DFT results

[r2SCAN] amorphous InGaZnO4, In atom (bonded to 5 O; 3.43 Å from the defect) at an O vacancy (charge 0; the missing O was bonded to 2 Ga and 1 Zn; nearest metals Ga at 1.3 Å, Zn at 1.9 Å, Ga at 2.5 Å, Ga at 3.1 Å and Zn at 3.4 Å) (remark: such values missed their lab check, which had only other elements; a learned potential made the glass): C_Q (e²qQ/h) of ¹¹⁵In = 155 MHz, EFG tensor asymmetry = 0.45